Simulation summary

Compound; Space group; Case; Method; Remark; Result
Ag6AsPO8; R3; -; hybrid DFT (HSE06); doubtful; calculated energy gap 1.51 eV
TlCdSbBr6; P312; neutral V_Br defect, supercell of 27 atoms; DFT (PBEsol); doubtful; calculated largest eigenvalue gap in the neighborhood of the Fermi level 1.311 eV